Computed values

tetragonal Pd5ZnP (P4/mmm), after r2SCAN structural relaxation by r2SCAN + SOC + Boltzmann transport with a constant mean free path (remark: not checked against measurements) -> transverse orbital magnetoresistance Δρ/ρ at Bλ = 100 T nm (averaged over three axes) 1.1 %, transverse orbital magnetoresistance Δρ/ρ at Bλ = 1000 T nm (averaged over three axes) 34 %, orbital Δρ/ρ (B ∥ I, three-axis average, Bℓ = 100 T nm) 0.37 %, orbital Δρ/ρ (B ∥ I, three-axis average, Bℓ = 1000 T nm) 11 %
diamond cubic silicon (Fd-3m), Pt_Si–H_i complex, charge 0, spin 1/2, about Cs symmetry, nucleus: Si with 4 Si at 2.35 to 2.36 Å, 3.95 Å from the atom with the most spin, mean of 2 alike by r2SCAN on HSE06 geometries -> Voronoi atomic spin population ρ 0.022 electrons